Calculated properties

DFT-PBEsol gives Li2ScRhO4 (P2/m) a harmonic mean of the directional hole effective masses of 1.957 mₑ, a G_VRH of 63.89 GPa, a VRH-averaged elastic modulus E of 163.6 GPa, a Voigt-Reuss-Hill Poisson ratio ν_VRH of 0.281 and a polycrystalline longitudinal sound velocity of 6.503 km s⁻¹.

DFT-PBEsol predicts that ZnPbSn2P3Sb (P1, triclinic) (remark: without LO-TO splitting) has a highest phonon wavenumber at q = 0 (without LO–TO splitting) of 330 cm^-1.

GW (G0W0@r²SCAN) predicts that magnesium orthotitanate (C2/m, monoclinic) has a calculated minimum direct band gap of 4.913 eV.

DFT-r2SCAN gives YRu2P2 (I4/mmm, tetragonal) a volume per atom of 16 Å^3/atom.